DFT results

Task: estimate the WC result for Hf3B2Bi [P63/mmc] (remark: doubtful).
Answer: average DOS within approximately ±0.4 eV of the Fermi level 0.414 states/eV per atom

Task: estimate the r2SCAN meta-GGA result for a neutral barium interstitial in Ba2NbO6Ti [#225] (30-atom cell, from the pure elements).
Answer: defect formation energy 10.93 eV